Calculated properties

crystal	space group	functional	remark	result
In3GaSb4	P-4m2, no. 115	PBEsol	-	C44 27.79 GPa; Poisson's ratio (Hill) 0.293; theoretical Vickers hardness (Hv, empirical model) 3.230 GPa; longitudinal wave speed cL in a polycrystal 3.593 km/s; speed of sound (shear waves, polycrystal) 1.946 km/s; Debye temperature from elastic constants 201.3 K
La2CF2	P-3m1, no. 164	PET-MAD-S 1.6 (machine-learned potential)	-	C44 50.80 GPa; Poisson's ratio (Hill) 0.298; longitudinal wave speed cL in a polycrystal 5.014 km/s; speed of sound (shear waves, polycrystal) 2.691 km/s; Debye temperature from elastic constants 340.9 K
Ag2SrSnCl6	R3, no. 146	PET-MAD-S 1.6 (machine-learned potential)	-	C44 7.33 GPa; Poisson's ratio (Hill) 0.415; longitudinal wave speed cL in a polycrystal 3.132 km/s; speed of sound (shear waves, polycrystal) 1.195 km/s; Debye temperature from elastic constants 133.3 K
In6N5As	P31m, no. 157	PET-OMat-S (machine-learned potential)	-	C44 37.70 GPa; Poisson's ratio (Hill) 0.306; theoretical Vickers hardness (Hv, empirical model) 6.807 GPa; longitudinal wave speed cL in a polycrystal 4.993 km/s; speed of sound (shear waves, polycrystal) 2.640 km/s; Debye temperature from elastic constants 336.2 K
La2LuAlO6	R-3	PBEsol	-	C44 27.03 GPa; maximum zone-centre vibrational frequency of the computational cell 695.9 cm-1; Poisson's ratio (Hill) 0.399; longitudinal wave speed cL in a polycrystal 5.291 km/s; speed of sound (shear waves, polycrystal) 2.170 km/s; Debye temperature from elastic constants 314.4 K
RuIrNiAl3	P4mm, no. 99	SevenNet-l3i5 (machine-learned potential)	-	C44 57.47 GPa; Poisson's ratio (Hill) 0.363; longitudinal wave speed cL in a polycrystal 5.543 km/s; speed of sound (shear waves, polycrystal) 2.567 km/s; Debye temperature from elastic constants 363.9 K
GaAl7N4P4	R3m	PET-OMAD-S (machine-learned potential)	-	C44 44.90 GPa; Poisson's ratio (Hill) 0.314; theoretical Vickers hardness (Hv, empirical model) 7.415 GPa; longitudinal wave speed cL in a polycrystal 7.720 km/s; speed of sound (shear waves, polycrystal) 4.018 km/s; Debye temperature from elastic constants 543.2 K
NiTiAl2	P3m1, no. 156	SevenNet-l3i5 (machine-learned potential)	-	C44 35.89 GPa; Poisson's ratio (Hill) 0.438; longitudinal wave speed cL in a polycrystal 5.434 km/s; speed of sound (shear waves, polycrystal) 1.800 km/s; Debye temperature from elastic constants 248.6 K
WNi3Mg2	P4/mmm, no. 123	SevenNet-0 (machine-learned potential)	doubtful: it relaxed to a cell whose proportions differ from the given one's by over 8%	C44 62.13 GPa; Poisson's ratio (Hill) 0.395; longitudinal wave speed cL in a polycrystal 4.640 km/s; speed of sound (shear waves, polycrystal) 1.934 km/s; Debye temperature from elastic constants 269.4 K
Hf2Pt2GaSb	I-42d, no. 122	PET-OMAD-S (machine-learned potential)	-	C44 75.26 GPa; Poisson's ratio (Hill) 0.308; longitudinal wave speed cL in a polycrystal 4.252 km/s; speed of sound (shear waves, polycrystal) 2.240 km/s; Debye temperature from elastic constants 274.4 K
CsNaLiSb	R3m, no. 160	PET-OMAD-S+D3(BJ) (machine-learned potential)	-	C44 1.39 GPa; Poisson's ratio (Hill) 0.317
LaZrSbO6	P312	PET-MAD-S 1.6 (machine-learned potential)	-	C44 56.38 GPa; Poisson's ratio (Hill) 0.315; longitudinal wave speed cL in a polycrystal 5.998 km/s; speed of sound (shear waves, polycrystal) 3.120 km/s; Debye temperature from elastic constants 426.3 K
MnSnAl	P42/mmc, no. 131	HSE06	doubtful	C44 47.50 GPa; Poisson's ratio (Hill) 0.232; longitudinal wave speed cL in a polycrystal 4.116 km/s; speed of sound (shear waves, polycrystal) 2.431 km/s; Debye temperature from elastic constants 290.9 K
Mo2AuC	P63/mmc, no. 194	PET-OMAD-S (machine-learned potential)	-	C44 93.22 GPa; Poisson's ratio (Hill) 0.328; longitudinal wave speed cL in a polycrystal 5.310 km/s; speed of sound (shear waves, polycrystal) 2.686 km/s; Debye temperature from elastic constants 375.8 K
CuAg8	I4/mmm, no. 139	EAM (force field)	-	C44 51.58 GPa; Poisson's ratio (Hill) 0.361; longitudinal wave speed cL in a polycrystal 3.907 km/s; speed of sound (shear waves, polycrystal) 1.821 km/s; Debye temperature from elastic constants 239.2 K
Ga4In2PSb5	P3m1	PBEsol	-	C44 23.31 GPa; Poisson's ratio (Hill) 0.278; theoretical Vickers hardness (Hv, empirical model) 3.884 GPa; longitudinal wave speed cL in a polycrystal 3.914 km/s; speed of sound (shear waves, polycrystal) 2.170 km/s; Debye temperature from elastic constants 234.0 K
NaLiSn2F6	R3	HSE06	-	C44 4.17 GPa
MgCu4P2	P42/mnm, no. 136	PET-OMAD-S (machine-learned potential)	-	C44 38.25 GPa; Poisson's ratio (Hill) 0.358; longitudinal wave speed cL in a polycrystal 5.216 km/s; speed of sound (shear waves, polycrystal) 2.455 km/s; Debye temperature from elastic constants 347.5 K
Zr6C2B	P-31m, no. 162	MACE-MPA-0 (machine-learned potential)	-	C44 32.53 GPa; Poisson's ratio (Hill) 0.298
Mg3Ir2RhIn3	P-62m, no. 189	SevenNet-l3i5 (machine-learned potential)	-	C44 28.55 GPa; Poisson's ratio (Hill) 0.370; longitudinal wave speed cL in a polycrystal 4.019 km/s; speed of sound (shear waves, polycrystal) 1.824 km/s; Debye temperature from elastic constants 234.2 K
TiMo2V	F-43m	PBEsol	-	C44 47.35 GPa; directionally averaged bare plasma frequency 7.369 eV; direction-averaged ρλ 4.801 10⁻¹⁶ Ω m²; Poisson's ratio (Hill) 0.368; longitudinal wave speed cL in a polycrystal 5.989 km/s; speed of sound (shear waves, polycrystal) 2.734 km/s
Ag2HgSiS4	I-42m, no. 121	PET-OMat-S (machine-learned potential)	-	C44 23.10 GPa; Poisson's ratio (Hill) 0.346; longitudinal wave speed cL in a polycrystal 3.939 km/s; speed of sound (shear waves, polycrystal) 1.909 km/s; Debye temperature from elastic constants 224.6 K
Sr2Cd2SiGe	P4mm, no. 99	PET-MAD-S 1.6 (machine-learned potential)	-	C44 35.25 GPa; Poisson's ratio (Hill) 0.226; longitudinal wave speed cL in a polycrystal 4.098 km/s; speed of sound (shear waves, polycrystal) 2.439 km/s; Debye temperature from elastic constants 271.9 K
MnBi2O6	P-31m, no. 162	PET-OMat-S (machine-learned potential)	not the ground state	C44 38.51 GPa; maximum zone-centre vibrational frequency of the computational cell 518.0 cm-1; Poisson's ratio (Hill) 0.297; longitudinal wave speed cL in a polycrystal 4.407 km/s; speed of sound (shear waves, polycrystal) 2.367 km/s; Debye temperature from elastic constants 326.5 K